At the r²SCAN level, the (110) β-MgMoO4 surface shows a γ_surf of 0.3 J m⁻².
According to r²SCAN, the (100) CaFe4P2 surface in P42/mnm has a γ_surf of 1.7 J m⁻².
At the r2SCAN+rVV10 level, the (201) Cs2HfTe3 surface in Cmcm shows a γ_surf of 0.3 J m⁻².
At the r²SCAN level, the (11-20) Hf5Sb4 surface in P63/mcm shows a γ_surf of 0.9 J m⁻².
According to r2SCAN+rVV10, the (110) As10CdCs4Sb4 surface in C2 (remark: may be polar) has a γ_surf of 0.2 J m⁻².
At the r²SCAN level, the (11-21) InLaPd surface in P-62m (a different cut) shows a γ_surf of 1.0 J m⁻².
According to r²SCAN, the (11-21) Er6Pd2Ru surface in P-62m has a γ_surf of 1.1 J m⁻².
At the r²SCAN level, the (111) Ag7CrO12 surface in F-43m (spin-restricted) shows a γ_surf of 0.6 J m⁻².